First-principles data

Ni$_{2}$Al$_{5}$ in R$\bar{3}$m, No. 166, +0.8% biaxial strain in the (0001) plane / PET-OMat-S (machine-learned potential) / energy relative to the unstrained cell 1.153 meV/atom / mean in-plane stress, positive in tension 1.644 GPa
TaW$_{2}$ in Fmmm, No. 69, +2.4% uniaxial strain along [001] / MACE-MPA-0 (machine-learned potential) / energy relative to the unstrained cell 8.501 meV/atom / uniaxial stress, positive in tension 6.724 GPa
AuBr in P42/ncm, -0.8% biaxial strain in the (001) plane / PBE+D3(BJ) / energy relative to the unstrained cell 0.362 meV/atom / mean in-plane stress, positive in tension -0.245 GPa
Ni$_{3}$Hg$_{2}$Ga in P4/mmm, No. 123, -0.75% uniaxial strain along [110] / PET-OMat-S (machine-learned potential) / energy relative to the unstrained cell 0.265 meV/atom / uniaxial stress, positive in tension -0.773 GPa
TlIn2P3 in P3m1, +4.5% uniaxial strain along [1-100], other dimensions held / PBEsol / energy relative to the unstrained cell 16.77 meV/atom / uniaxial stress, positive in tension 4.491 GPa
CdZnS$_{2}$ in P3m1, No. 156, -3.6% uniaxial strain along [0001] / Stillinger-Weber (force field) / energy relative to the unstrained cell 11.04 meV/atom / uniaxial stress, positive in tension -4.532 GPa
InGa$_{2}$AlSe$_{6}$ in R3, No. 146, +1.6% biaxial strain in the (0001) plane / PET-MAD-S 1.6 (machine-learned potential) / energy relative to the unstrained cell 5.064 meV/atom / mean in-plane stress, positive in tension 2.219 GPa
dicopper oxide (Cu$_{2}$O) in Pn$\bar{3}$m, No. 224, +2.4% biaxial strain in the (111) plane / PBE / energy relative to the unstrained cell 2.364 meV/atom
Hf7V in P-6m2, +2% biaxial strain in the (0001) plane, other dimensions held / PET-OMAD-S (machine-learned potential) / energy relative to the unstrained cell 10.51 meV/atom / mean in-plane stress, positive in tension 4.079 GPa
TiTaAl$_{6}$ in Cmmm, No. 65, +3% biaxial strain in the (010) plane / EAM (force field) (remark: doubtful: it relaxed to a cell whose proportions differ from the given one's by over 8%) / energy relative to the unstrained cell 5.687 meV/atom / mean in-plane stress, positive in tension 1.630 GPa
SnGe in P3m1, No. 156, -2.4% biaxial strain in the (0001) plane / PET-OMat-S (machine-learned potential) / energy relative to the unstrained cell 10.82 meV/atom / mean in-plane stress, positive in tension -2.444 GPa
TaWSe$_{4}$ in Pmmn, No. 59, +1% uniaxial strain along [001] / PBE+D3(BJ) / energy relative to the unstrained cell 0.984 meV/atom / uniaxial stress, positive in tension 1.494 GPa